| Formula | System | Method | Remark | Transition level above valence band of amorphous InGaZnO4 (+3/+2) [eV] | Transition level above valence band of amorphous InGaZnO4 (+1/0) [eV] | Transition level above valence band of amorphous InGaZnO4 (0/-1) [eV] | Transition level above valence band of amorphous InGaZnO4 (0/-2) [eV] |
|---|---|---|---|---|---|---|---|
| O vacancy with 2 N in place of 2 O beside it near the interface of amorphous SiO₂ on amorphous InGaZnO₄ | at a depth of 0.7 Å in amorphous InGaZnO₄ from interface 2 | hybrid DFT (HSE06) | one site in one model; one charge is only metastable; its depth differs with its charge; this method missed its lab check | -0.05 | 2.73 | 3.76 | 3.19 |